compound	case	method	remark	Fermi level above the 4H-SiC VBM at which charge states -1 and -2 have equal formation energy [eV]
carbon dangling bond (three silicon neighbors) with added fluorine near the interface between SiO2 and the (11-20) face of 4H-SiC	distance 0.9 Å from interface 2 into 4H-SiC	HISS	one site in one model; a lower structure may be missing; the passivant doesn't stay bonded at the defect; the defect moves or rebonds away from this site; its rebonding leaves an atom further out short of a bond; its depth differs with its charge; the same calculation in HSE06 missed its lab check	3.17